Relaxed structures from a DFT study of interstitial O near the interface of amorphous HfO2 on amorphous InGa3Zn2O8

They can include metastable forms and reference structures, such as a clean host or a free molecule. Learned potentials proposed many of the starting structures, and made any amorphous part.

A periodic cell (Ga60Hf80In20O321Zn40), relaxed in HSE06:
521
Lattice="11 11 0 -11 11 0 0 0 25.96" pbc="T T T"
O -4.753 8.426 0.01
O 6.308 8.355 0.015
Ga 0.846 4.82 0.161
Ga 0.87 15.87 0.184
O 0.611 1.323 0.399
O 0.648 12.339 0.379
Ga 1.802 9.328 0.564
Ga -9.198 9.369 0.561
O 4.523 5.737 0.717
O -6.712 10.989 0.656
O 4.297 10.978 0.667
O 4.476 16.756 0.73
O 0.584 19.012 0.764
O -0.732 5.817 0.928
O 0.489 8.063 0.852
O -7.564 8.466 0.92
O 3.451 8.451 0.898
O -0.749 16.851 0.943
Zn -6.237 12.881 1.002
Zn 4.753 12.893 0.989
In -1.276 2.446 1.098
In -1.239 13.424 1.102
O -3.276 9.948 1.305
O 7.67 9.991 1.305
O 1.822 5.495 1.635
O -3.832 5.854 1.685
Zn -3.705 11.834 1.687
Zn 7.264 11.876 1.712
O 1.814 16.507 1.682
O -3.812 16.85 1.72
Zn -3.932 7.968 1.766
Zn 7.08 7.959 1.805
In -1.206 9.794 1.826
In 9.741 9.85 1.847
O -10.023 10.348 1.942
O 1.052 10.359 1.94
Ga -6.511 9.766 2.081
Ga 4.504 9.776 2.109
Ga -9.627 12.284 2.145
Ga 1.404 12.282 2.139
O -4.766 13.583 2.135
O 6.209 13.633 2.131
Zn 5.684 15.598 2.062
O -7.875 13.018 2.17
O 3.155 13.018 2.189
Zn -5.251 15.541 2.157
Ga 0.517 6.75 2.258
O -1.994 7.76 2.34
Ga 0.484 17.774 2.255
O -1.953 18.832 2.323
O 0.559 3.022 2.39
In 3.476 6.757 2.422
O 0.598 14.016 2.395
Ga -2.122 5.631 2.525
O -1.632 11.843 2.468
O 9.307 11.882 2.487
O -2.102 14.702 2.537
Ga -2.1 16.577 2.537
In 3.435 17.774 2.47
O -2.111 3.74 2.55
Zn 2.59 3.837 2.671
Zn 2.624 14.839 2.696
O -5.798 8.072 2.856
O 5.223 8.076 2.861
O -5.248 11.03 2.964
O 5.759 11.07 3.013
O 1.734 7.831 3.13
O 1.674 18.857 3.145
O 4.202 4.904 3.337
O -7.701 10.162 3.438
O 4.226 15.918 3.366
O -0.421 5.796 3.54
O 3.34 10.157 3.48
O -0.41 16.771 3.538
Zn -3.402 13.796 3.631
Zn 7.519 13.917 3.616
Ga 1.509 9.641 3.722
Ga -9.53 9.659 3.729
Zn -6.982 11.986 3.687
Zn 4.027 12.008 3.725
Ga 0.125 4.065 3.883
Ga 0.182 15.059 3.895
O -0.707 9.626 3.965
O -0.736 20.667 3.999
O 1.175 11.74 4.072
O -9.857 11.757 4.077
O -2.838 6.047 4.291
O -2.819 17.088 4.262
Ga -4.257 10.658 4.444
O 1.866 4.282 4.534
In -1.961 7.951 4.483
Ga 6.724 10.661 4.5
In -0.909 11.786 4.509
In 10.06 11.802 4.52
In -1.973 18.982 4.485
O 1.914 15.255 4.562
Ga -5.556 7.9 4.696
Ga 5.434 7.866 4.724
O -3.905 8.894 4.659
O 7.076 8.894 4.673
O 3.498 6.907 4.865
O -2.994 11.998 4.884
O -4.451 14.655 4.943
O 3.434 17.89 4.866
O -0.781 2.962 5.043
O 8.015 11.95 4.989
O -0.736 13.955 5.029
Ga 3.429 5.061 5.112
O 6.573 14.576 5.103
O -7.347 12.95 5.247
Ga 3.463 16.054 5.162
O 3.682 12.939 5.313
Ga -3.819 5.208 5.55
Ga -3.76 16.204 5.535
O 1.598 9.283 5.57
O 1.585 20.305 5.58
O -5.123 6.469 5.717
O 5.942 6.464 5.753
O -5.139 11.251 5.932
O 5.878 11.21 6.037
In 1.885 12.229 6.025
In -9.122 12.283 6.023
Zn -5.924 13.92 6.043
Ga 2.752 8.017 6.113
Ga 2.741 19.03 6.102
Zn 5.049 13.902 6.212
O -6.457 8.716 6.279
O -1.293 7.897 6.439
O 4.561 8.674 6.353
O -0.18 11.318 6.549
O -1.312 18.934 6.455
O -0.211 0.336 6.575
Zn -0.004 9.318 6.676
Ga -3.541 12.143 6.744
Zn -0.002 20.33 6.688
Ga -0.598 3.392 6.816
O 4.065 4.527 6.751
Ga 7.458 12.079 6.811
Ga -0.565 14.415 6.807
O 4.072 15.557 6.849
Ga -6.296 10.406 7.042
Ga 4.733 10.346 7.146
O -0.319 16.202 7.124
O -2.923 16.118 7.186
O 1.02 2.664 7.323
O -0.532 5.144 7.281
O -3.107 5.216 7.27
O 1.041 13.638 7.32
Zn -5.36 7.281 7.408
O -8.007 11.022 7.378
O 3.024 10.987 7.39
O -1.925 13.276 7.443
O -4.711 13.382 7.444
Zn 5.619 7.209 7.455
Ga -1.756 17.522 7.539
O -1.931 2.306 7.619
Ga -1.926 6.636 7.614
O 6.329 13.312 7.595
O 2.02 7.409 7.675
O -2.679 10.733 7.683
O 2.046 18.458 7.703
O 8.3 10.726 7.854
Zn 0.853 5.907 8.248
O -3.619 7.687 8.247
Ga 9.919 11.611 8.236
Ga -1.118 11.671 8.19
Zn 1.048 16.818 8.203
O 7.369 7.546 8.316
O -5.271 10.364 8.537
Ga 4.309 4.642 8.639
O 0.404 9.792 8.639
O 5.776 10.296 8.649
In -3.341 3.655 8.685
In -3.235 14.564 8.719
O 0.367 20.852 8.691
Ga -3.567 9.489 8.811
Ga 4.219 15.704 8.804
O 4.496 6.586 8.912
O -6.45 6.755 8.907
Ga 7.442 9.331 8.857
Ga 2.193 10.296 8.889
Ga -8.828 10.416 8.918
Zn 1.711 2.771 9.048
Zn 1.846 13.583 8.98
Zn -5.506 12.53 9.052
O -7.284 13.94 9.109
O 3.822 13.873 9.117
O -0.848 6.926 9.202
Zn 5.458 12.575 9.201
O -0.828 17.908 9.192
Ga 2.801 7.35 9.426
O -4.938 15.617 9.356
Ga 2.845 18.445 9.437
O 3.456 9.12 9.534
O 2.204 5.517 9.61
O -7.604 9.245 9.639
O 6.011 15.73 9.552
O 2.43 16.479 9.572
O -3.695 12.766 9.664
O -1.448 14.963 9.775
Ga -0.307 8.703 9.984
O 2.002 11.725 9.98
O -9.078 11.865 9.98
O -1.025 12.023 10.027
Ga -0.273 19.681 10.03
O -2.059 9.393 10.088
O 9.867 11.957 10.074
In 6.409 6.534 10.174
In -4.665 6.741 10.181
O 8.923 9.19 10.188
O 7.116 13.177 10.154
O -2.182 4.243 10.443
O 6.447 8.748 10.523
O -4.566 8.952 10.488
Ga -1.312 16.639 10.473
O 1.31 7.9 10.603
Ga 4.856 9.839 10.616
O 1.323 18.824 10.592
Ga -1.487 5.936 10.695
Ga -6.148 9.956 10.653
O 4.825 11.663 10.743
O -6.157 11.768 10.672
O 0.981 3.237 10.759
O 1.381 14.101 10.771
Ga 8.284 12.091 11.02
Ga -2.699 12.181 10.986
Zn 0.508 11.389 11.104
In -7.615 13.079 11.126
Zn 0.489 0.532 11.192
O -2.862 6.967 11.206
In 3.36 13.019 11.202
O -2.936 16.818 11.286
Ga 1.749 4.899 11.38
Ga 1.996 15.812 11.424
Ga -3.034 8.964 11.639
Zn 7.288 14.616 11.621
O 3.737 15.082 11.58
O 0.074 16.246 11.634
O 3.416 4.077 11.672
Ga 7.878 9.097 11.721
O -0.096 5.431 11.755
In -0.547 14.098 11.751
O 0.109 20.644 11.849
O 5.238 6.521 11.881
O -5.849 6.743 11.901
O 0.031 9.617 11.863
In -0.694 3.21 12.13
O -3.233 10.933 12.238
O 7.598 10.854 12.207
O -2.527 13.548 12.208
O 4.512 9.308 12.337
O -6.436 9.517 12.408
Ga 4.702 4.962 12.546
Ga 1.124 8.103 12.493
O 8.42 13.193 12.529
Zn -3.384 15.281 12.484
Ga 1.133 19.05 12.483
Ga 4.826 16.114 12.551
O 2.057 6.401 12.825
O 0.122 12.32 12.805
O 2.177 17.37 12.774
O 0.07 1.338 12.928
O -8.117 12.101 12.88
O 2.971 12.031 12.992
Zn 5.699 7.977 13.134
O -5.119 14.692 13.136
O 6.308 15.191 13.091
O 7.64 8.138 13.18
Zn -5.296 8.16 13.175
O -3.402 8.476 13.338
O 1.584 14.817 13.266
O -0.394 18.349 13.334
O 1.216 3.824 13.359
O -0.4 7.515 13.5
Zn 10.386 10.425 13.467
Zn -0.598 10.501 13.463
Zn 3.53 10.234 13.614
Zn -7.626 10.321 13.569
O -0.961 14.971 13.804
Hf 0.331 16.485 13.797
O -1.324 4.28 13.869
Hf 0.215 5.618 13.925
O 2.125 8.686 14.043
O 2.136 19.642 14.031
Hf 1.7 2.095 14.093
Hf 7.436 11.918 14.144
Hf 1.669 13.063 14.058
Hf -3.649 11.69 14.161
O 4.226 5.316 14.329
O -3.196 16.306 14.335
O 4.28 16.248 14.365
Zn -2.135 18.323 14.44
Zn -2.025 7.787 14.485
Hf 3.172 6.979 14.684
O 8.883 10.725 14.708
Hf 3.19 17.947 14.675
O -2.081 10.643 14.752
O 5.775 13.093 14.788
O 4.939 7.99 14.923
O -5.366 12.72 14.92
O -6.012 7.86 14.962
O 0.426 10.659 15.127
Hf -5.898 14.656 15.125
Hf 5.685 15.064 15.134
O 0.366 21.553 15.111
O -2.517 13.093 15.238
O -4.752 10.39 15.31
O 6.123 10.662 15.269
O 1.694 16.696 15.316
O 1.658 5.758 15.375
O -7.896 10.771 15.432
O 8.58 13.17 15.38
O -7.86 13.927 15.411
O -4.02 15.843 15.429
O 3.295 10.623 15.518
O 3.113 13.528 15.534
O -0.902 16.914 15.528
Hf -1.978 15.111 15.606
O -3.719 5.085 15.736
O -0.883 5.958 15.717
O 0.689 1.948 15.83
O 0.547 13.059 15.757
Hf -1.879 4.163 15.851
Hf -1.05 11.842 16.089
Hf 10.007 11.808 16.112
Hf 4.594 12.008 16.123
O -3.07 18.872 16.092
O -2.903 7.908 16.162
Hf 1.602 9.451 16.153
Hf 1.564 20.419 16.169
Hf -4.761 8.64 16.444
Hf 6.153 8.872 16.407
Hf -6.242 11.474 16.352
O 2.744 7.695 16.606
O 2.742 18.681 16.578
O -0.005 19.045 16.73
O 0.031 8.131 16.811
O -0.005 4.007 17.026
O -0.074 15.06 16.959
Hf 0.621 17.114 16.99
Hf 0.696 6.211 17.112
O 5.39 14.946 17.134
O -5.543 14.953 17.084
Hf 1.915 3.004 17.174
Hf 1.822 13.944 17.162
O 5.465 7.185 17.533
O -6.195 9.708 17.533
O 10.076 10.335 17.505
O -2.586 15.381 17.546
O -5.471 7.118 17.642
O -1.034 10.412 17.554
O 5.914 12.176 17.64
O -4.882 12.142 17.715
Hf -1.881 19.457 17.69
O -2.524 4.189 17.788
Hf -1.847 8.484 17.837
O -7.394 12.767 17.772
O -1.488 12.885 17.842
O -1.359 1.749 17.925
Hf -4.121 5.505 17.921
O 4.939 9.682 17.944
O 7.477 9.672 17.879
O -8.848 10.096 17.902
O 2.155 10.099 17.901
O 3.458 12.838 17.917
Hf -4.228 16.629 17.863
O 2.198 4.834 18.026
O 2.121 15.811 17.973
O -3.611 9.536 18.063
Hf -7.323 8.04 18.433
Hf 3.675 8.065 18.453
O 0.999 12.725 18.584
O 1.222 1.86 18.652
O -2.74 6.773 18.717
O -2.805 17.87 18.682
Hf -5.667 13.783 18.82
Hf -1.007 14.701 18.805
O -0.271 16.789 18.85
Hf -0.867 3.561 18.926
O -0.225 5.69 18.922
Hf 5.242 13.772 18.857
O 1.66 7.486 19.014
O 1.698 18.544 19.028
Hf 6.372 10.882 19.218
Hf -0.843 11.521 19.231
Hf 10.038 11.297 19.299
Hf -8.281 11.499 19.304
Hf -4.415 10.988 19.353
Hf 2.648 11.462 19.352
O -4.941 15.761 19.451
O -0.889 19.463 19.527
O -0.859 8.349 19.612
O 6.166 15.619 19.557
O 3.83 17.349 19.625
O 3.845 6.436 19.689
O 6.889 13.021 19.82
Hf 1.792 5.598 19.946
O -4.013 13.114 19.857
Hf 1.764 16.628 19.884
O -7.538 9.396 20.026
O -6.295 11.92 19.964
O 4.591 11.907 20.015
O 3.246 9.399 20.11
O 8.307 10.759 20.126
O -2.222 15.563 20.145
O 0.773 10.736 20.178
O -10.183 10.763 20.163
O -2.515 10.824 20.174
O -2.076 4.431 20.325
O 0.681 14.928 20.268
O -1.041 1.979 20.449
O 0.766 3.871 20.37
O -6.789 14.399 20.425
Hf -1.564 17.502 20.41
Hf -1.521 6.429 20.479
O -1.176 13.158 20.458
O 4.155 14.424 20.462
Hf 0.921 19.754 20.511
Hf 0.959 8.738 20.554
O 6.111 9.721 20.958
O -4.766 9.768 20.978
O 2.302 12.629 21.144
Hf 4.74 5.295 21.196
O -8.556 12.521 21.154
Hf 4.692 16.307 21.225
O 0.42 6.731 21.297
Hf -3.303 14.275 21.335
Hf 7.5 14.296 21.253
O 0.379 17.797 21.25
O -2.939 18.677 21.334
O -2.903 7.653 21.351
Hf 0.635 2.21 21.502
Hf 0.52 13.376 21.549
O 2.62 16.6 21.726
O 2.676 5.563 21.764
Hf -2.804 9.596 21.84
Hf 8.062 9.614 21.828
Hf 4.35 9.02 21.886
Hf -6.569 9.059 21.858
O -0.768 20.506 21.904
O -4.41 4.921 22.047
O -5.715 7.183 21.986
O 5.296 7.157 22.023
O -0.653 9.426 21.986
Hf -6.736 12.999 22.02
Hf 4.152 12.995 22.028
O -4.363 15.884 21.989
O 2.292 19.45 22.088
O 2.288 8.396 22.162
O -1.884 16.634 22.398
O -1.885 5.699 22.533
O 4.174 10.944 22.532
O -6.696 10.965 22.536
O -4.719 13.146 22.516
O 6.159 13.157 22.512
O -2.366 2.78 22.876
O -6.741 14.948 22.909
O 4.181 14.977 22.916
Hf -3.766 17.645 22.934
Hf -3.771 6.688 22.973
O -2.258 13.817 22.994
O 0.489 3.389 23.115
Hf 1.633 6.726 23.097
O 0.477 14.528 23.144
Hf 1.633 17.789 23.059
O 0.446 0.891 23.229
O 0.421 11.964 23.243
O -3.834 8.738 23.46
O 7.205 8.672 23.513
O -2.267 10.718 23.509
O 8.643 10.744 23.503
Hf -0.376 21.149 23.729
Hf -1.315 4.266 23.794
Hf -0.262 10.143 23.788
Hf -1.366 15.433 23.924
O 0.296 19.216 23.928
O 0.378 8.176 24.01
O -6.748 8.915 24.007
O 4.281 8.915 24.027
O -7.817 12.693 24.017
O 3.154 12.702 24.043
O 3.113 6.338 24.416
Hf -3.884 13.201 24.434
Hf 7.077 13.218 24.39
O 3.094 17.374 24.385
O 0.287 5.748 24.488
O -5.226 5.981 24.481
O 5.805 5.951 24.462
O 0.319 16.815 24.515
Hf 3.91 10.848 24.57
Hf -7.051 10.85 24.564
Hf 1.284 2.127 24.677
O -4.892 11.305 24.711
O 6.06 11.309 24.677
Hf 1.256 13.207 24.67
O -2.47 17.483 24.677
Hf 4.14 4.465 24.797
O -2.594 6.749 24.773
Hf 4.131 15.504 24.799
O -2.964 3.96 24.986
O -9.06 10.32 24.977
O 1.905 10.267 24.96
Hf -3.473 9.937 25.139
O -2.985 14.927 25.087
Hf 7.473 9.951 25.156
Hf -0.81 7.331 25.394
Hf 4.647 7.438 25.359
Hf -6.386 7.468 25.37
O -5.585 13.992 25.409
O 5.411 14.02 25.402
Hf -0.809 18.374 25.397
O -0.337 3.458 25.507
O 2.319 3.796 25.456
O -1.356 9.416 25.52
O -0.324 14.513 25.544
O 2.329 14.838 25.481
O -1.413 20.405 25.516
Zn -3.758 5.503 25.783
Zn -3.803 16.491 25.82
O -2.756 12.289 25.89
O 8.188 12.331 25.885
